DFT results

With r²SCAN+rVV10, we obtain for K3La2ScTe6 (C2/m) a Bader partial charge averaged over K sites of 0.79 e, a Bader partial charge averaged over La sites of 1.75 e, a Bader partial charge averaged over Sc sites of 1.74 e and a Bader partial charge averaged over Te sites of -1.27 e.

Calculations on HgLi2Br4 (I-4) with r²SCAN+rVV10 yield an average electron effective mass of 0.50 mₑ.

With r²SCAN+rVV10, we obtain for Fr3Sb (Fm-3m) an electron density-of-states effective mass of 0.12 mₑ, a CB effective density of states at 300 K of 1e+18 cm⁻³, an E_CB2 − E_CB1 of 0.68 eV, a hole effective mass mp* of 0.89 mₑ, an effective hole mass for density of states calculations of 2.9 mₑ and an effective DOS Nv (T = 300 K) of 1.2e+20 cm⁻³.

Calculations on AlInY2C (P4/mmm) with DFT (r2SCAN) yield a worst-axis ρ0λ of 35.4 ×10⁻¹⁶ Ω m².